HSE06 gives TaCu₃ intermetallic (P6̄m2) a formation energy of 0.20 eV per atom.

r²SCAN gives Rb2CaF2I2 (I4/mmm) a formation energy of -2.71 eV per atom.